Computed values

* LaNiCu2 (#160): r2SCAN+rVV10 DOS near E_F (about ±0.2 eV) 0.514 states/eV per atom, mean magnitude of the group velocity on the Fermi surface 3.774 10⁵ m/s
* GdCuMnGe2 (I-4m2): HSE06 hybrid DFT DOS near E_F (about ±0.2 eV) 0.298 states/eV per atom, spin polarisation of the electronic states near the Fermi level -47.30 %, Hill shear modulus 56.09 GPa, polycrystalline Young's modulus (Hill) 139.2 GPa, elastic stiffness constant C11 166.1 GPa, elastic stiffness constant C12 39.56 GPa
* Zr3Au2In (#123): GGA-PBEsol DOS near E_F (about ±0.2 eV) 0.856 states/eV per atom, Hill shear modulus 49.17 GPa, polycrystalline Young's modulus (Hill) 130.6 GPa, elastic stiffness constant C11 158.1 GPa, elastic stiffness constant C12 96.93 GPa, elastic stiffness constant C13 112.7 GPa
* Sc3Rh3Ge2Si (P-62m): vdW-DF2 DOS near E_F (about ±0.2 eV) 0.397 states/eV per atom
* HfW2S6 (#162): rVV10 DOS near E_F (about ±0.2 eV) 0.508 states/eV per atom
* Mg4Rh2SnGe (#187): GGA-PBEsol DOS near E_F (about ±0.2 eV) 0.354 states/eV per atom, Hill shear modulus 46.67 GPa, polycrystalline Young's modulus (Hill) 119.9 GPa, elastic stiffness constant C11 187.6 GPa, elastic stiffness constant C12 104.7 GPa, elastic stiffness constant C13 41.55 GPa
* CaAuZn2Sn (#107): HSE06 hybrid DFT DOS near E_F (about ±0.2 eV) 0.336 states/eV per atom
* PtB (P-3m1): r2SCAN meta-GGA DOS near E_F (about ±0.2 eV) 0.086 states/eV per atom, isotropically averaged Drude plasma energy 3.353 eV, ab-plane unscreened plasma frequency 3.845 eV, Drude plasma energy ħω_p along the c axis 2.039 eV, ρ × λ (directional average) 33.96 10⁻¹⁶ Ω m², bulk resistivity × MFP, basal plane 25.65 10⁻¹⁶ Ω m²
* MgYScPd2 (I-4m2): mBEEF DOS near E_F (about ±0.2 eV) 0.787 states/eV per atom
* CuBiOTe (#129), +1.5% uniaxial deformation along [100]: v2-sregTM DOS near E_F (about ±0.2 eV) 0.079 states/eV per atom
* AgTeF6 (#225): MS1 DOS near E_F (about ±0.2 eV) 0.165 states/eV per atom
* BaInAlGe2 (P3m1): GGA-PBEsol DOS near E_F (about ±0.2 eV) 0.137 states/eV per atom
* TiTaCr4 (#216), +2% isotropic strain within the (110) plane: DFT-LDA DOS near E_F (about ±0.2 eV) 0.653 states/eV per atom, total energy per atom referenced to zero strain 11.89 meV/atom, average in-plane normal stress (+ tensile, − compressive) 7.029 GPa
* Ti2MoSi2 (#12), lattice fixed to that of Ti2MoAl2: r2SCAN+SOC DOS near E_F (about ±0.2 eV) 0.952 states/eV per atom
* CoCu2In2 (#156), pressurized to 4 GPa: DFT-LDA DOS near E_F (about ±0.2 eV) 0.714 states/eV per atom
* BaIn4Ge2Si (P4/mmm), on the lattice of BaMg4Ge2Si: GGA-PBEsol DOS near E_F (about ±0.2 eV) 0.530 states/eV per atom